Computed values

According to r2SCAN, Cd2SeTe(001) contacted by Os has an interfacial energy σ of 1.91 J m-2.